Calculated properties

| formula | symmetry | case | functional | magnetic moment [μB per atom] |
|---|---|---|---|---|
| orthorhombic MnFeNi2 | Pmmm | +2% isotropic strain within the (001) plane | DFT-PBE | 0.00 |
| monoclinic NbFe2As12 | C2/c | - | DFT-PBE | 0.00 |
| rhombohedral Bi2RuFeO6 | R3 | ε_[0001] = +3%, uniaxial | DFT-r2SCAN | 0.41 |
| orthorhombic Sr2CrGaO5 | Ima2 | - | DFT-r2SCAN | 0.00 |
| rhombohedral Mn2Co4SiSb | R-3m | - | rVV10 | 1.37 |
| monoclinic SrMn2Al2O7 | C2/c | - | PBE+U | 0.67 |
| rhombohedral TiYAl2O6 | R32 | - | DFT-PBE | 0.10 |
| Cr3Se4 | - | freestanding sheet, +2% uniaxial strain along the shortest lattice vector, other dimensions fixed | PW91 | 1.43 |